Simulation summary

Compound  Case  Method  Remark  Change in the mean binding-energy difference O 1s minus Ga 2p relative to crystalline β-Ga2O3, mean over 8 quenched samples [eV]  Change in the mean binding-energy difference O 1s minus Ga 2p relative to crystalline β-Ga2O3, lowest of 8 quenched samples [eV]  Shift of the mean BE(O 1s) − BE(Ga 2p) versus crystalline β-Ga2O3, maximum over 8 quenched samples [eV]  run-to-run scatter (1σ, 8 melt-quench runs) of the change in average ΔE_B(O 1s − Ga 2p) [eV]  Change in the average core-level binding-energy difference O 1s minus In 3d from crystalline In2O3, average of 8 quenched samples [eV]  Lowest shift among 8 quenched samples in the mean O 1s minus In 3d binding-energy difference, referenced to crystalline In2O3 [eV]
amorphous In-Ga-Zn oxide (In:Ga:Zn = 1:1:2)  defect-free  HSE06 ΔSCF on r2SCAN geometries  such values missed their lab check; a learned potential made the glass  -0.27  -0.35  -0.10  0.08  0.11  0.06
amorphous InGaO_x (In/Ga = 2/1)  defect-free  LAK ΔSCF on r2SCAN geometries  such values missed their lab check; a learned potential made the glass  -0.42  -0.52  -0.34  0.06  -0.01  -0.12